Calculated properties

According to HSE06 + one-dimensional multiphonon theory, the $\mathrm{Ge_{Si}}$-$\mathrm{Si_{C}}$ complex in 4H-SiC (hk configuration, Si(h) and C(k) sites, total magnetic moment 1 μ_B for q = +1 and 0 μ_B for q = 0) (remark: the same atoms are lower as another defect; near or past the s-wave limit, so it only shows fast capture; such values missed their lab check badly, and real capture can be far faster) has a σ$_{p}$ (direct multiphonon, 300 K, q = 0) of 3.7e-14 cm², a σ$_{p}$ (direct multiphonon, 150 K, q = 0) of 5.3e-14 cm², a σ$_{p}$ (direct multiphonon, 450 K, q = 0) of 2.9e-14 cm², a C$_{p}$ (300 K, direct multiphonon capture, defect charge q = 0 before capture) of 3.4e-07 cm³/s and an apparent activation energy E$_{σ}$ for hole capture at charge 0, from the cross-section near 300 K of -0.01 eV.